Calculated properties

At the r2SCAN level, LaRh2GeBi (P4/nmm) shows a bandgap calculated with spin–orbit coupling (SOC) of 0.00 eV.
According to r2SCAN, AcRhPbO (P4/nmm) has a bandgap calculated with spin–orbit coupling (SOC) of 0.00 eV.
At the r2SCAN level, Nb1 Ta6 W2 (C2/m, #12) shows a bandgap calculated with spin–orbit coupling (SOC) of 0.00 eV.
At the HSE06 level, Ag3 Bi1 Se4 (C2/m, #12) shows a bandgap calculated with spin–orbit coupling (SOC) of 0.00 eV.
According to r2SCAN, Al7 Mg3 Pt4 (C2/m, #12) has a bandgap calculated with spin–orbit coupling (SOC) of 0.00 eV.
At the HSE06 level, Cu2MgTe3 (P21/m) shows a bandgap calculated with spin–orbit coupling (SOC) of 0.00 eV.
According to r2SCAN, Sr2GaCmO5 (Fmmm) has a bandgap calculated with spin–orbit coupling (SOC) of 3.26 eV.
At the r2SCAN level, Pd1 Sc6 Te2 (P6̄2m, #189) shows a bandgap calculated with spin–orbit coupling (SOC) of 0.00 eV.
At the r2SCAN level, Au2 Ba1 La1 (Pmn2₁, #31) shows a bandgap calculated with spin–orbit coupling (SOC) of 0.00 eV.
At the r2SCAN level, Al3 Co2 Pt1 Zr3 (P6̄2m, #189) shows a bandgap calculated with spin–orbit coupling (SOC) of 0.00 eV.
According to r2SCAN, Ca4 Sb1 Si1 (P4/mmm, #123) has a bandgap calculated with spin–orbit coupling (SOC) of 0.00 eV.
According to r2SCAN, Co5 La12 Sn1 (Immm, #71) has a bandgap calculated with spin–orbit coupling (SOC) of 0.00 eV.
At the r2SCAN level, NiRhZnSn (F-43m) shows a bandgap calculated with spin–orbit coupling (SOC) of 0.00 eV.
According to HSE06, SrRhSb (P21/c) has a bandgap calculated with spin–orbit coupling (SOC) of 0.00 eV.
At the r2SCAN level, Au1 Cu1 Ni1 (C2/m, #12) shows a bandgap calculated with spin–orbit coupling (SOC) of 0.00 eV.
At the r2SCAN level, Ga1 Ni1 Pt1 Ti1 (F4̄3m, #216) shows a bandgap calculated with spin–orbit coupling (SOC) of 0.00 eV.